DFT results

According to rev-vdW-DF2, NaZn2AlTe4 [I-42m] has a calculated band gap of 1.06 eV.

At the HSE06 hybrid DFT level, tetragonal SrCuGe₃ (strontium copper germanide) [I4mm] shows a volume of 20.2 Å³/atom.

According to AM05, orthorhombic PbSrBr₃Cl [Pmm2] has a volume of 32.1 Å³/atom.

According to HSEsol, tetragonal CdCu₂ZnO₄ (cadmium copper zinc oxide) [P-42m] has a net moment of 0.25 μB/atom.

According to r2SCAN meta-GGA, tetragonal Fr₂PBr₅ [I4mm] has a volume of 41.3 Å³/atom.

At the GGA-PBEsol level, tetragonal Ni₂Ir₂GeSi [P4mm] shows a volume of 12.6 Å³/atom.

At the r2SCAN meta-GGA level, trigonal GaAl₂P₃ (gallium aluminum phosphide) [P3m1] (under 8 GPa pressure) shows a change in volume of -7.269 %.

According to r2SCAN+rVV10, monoclinic Sn₅S₂SeTe₂ [C2/m] has an energy of formation of -0.37 eV/atom.